First-principles data

MgCd2ZnO4 (space group Imma); DFT-PBEsol; bulk modulus B_0: 156 GPa
HfCo3Al2 intermetallic (space group P4/mmm); SevenNet-0 (machine-learned potential); bulk modulus B_0: 176 GPa